HSE06 predicts that the tin–copper complex (Sn_Hf–Cu_i) in monoclinic hafnium(IV) oxide (charge 0, spin 1/2, about C1 symmetry, nucleus: O with 2 Hf at 2.02 to 2.10 Å and 1 Sn at 2.15 Å, 2.15 Å from the atom with the most spin) (remark: this charge is never the stable one) has an isotropic ¹⁷O hyperfine coupling a of -84.7 MHz, an axial ¹⁷O hyperfine coupling b (A∥ = a + 2b) of -12.3 MHz, a quadrupole coupling eQVzz/h of ¹⁷O of 1.87 MHz, a field-gradient asymmetry η of 0.67, a net spin on the atom (in its Voronoi cell) of 0.079 electrons and a net s spin on the atom (in its PAW sphere) of 0.010 electrons.